Calculations on TlAuF4 in P4/mbm with an optimally tuned hybrid (PBE-based, with a spin-orbit correction) yield a theoretical Eg,dir − Eg,fund (OT hybrid functional) of 0.17 eV.

With an optimally tuned hybrid (PBE-based, with a spin-orbit correction), we obtain for CdBr2 in P-3m1 a theoretical Eg,dir − Eg,fund (OT hybrid functional) of 0.07 eV.

Calculations on Cs2Tl4SbF9 in P1 with an optimally tuned hybrid (PBE-based, with a spin-orbit correction) yield a theoretical Eg,dir − Eg,fund (OT hybrid functional) of 0.02 eV.

Calculations on Li4AgI5 in I-4 with an optimally tuned hybrid (PBE-based, with a spin-orbit correction) yield a theoretical Eg,dir − Eg,fund (OT hybrid functional) of 0.00 eV.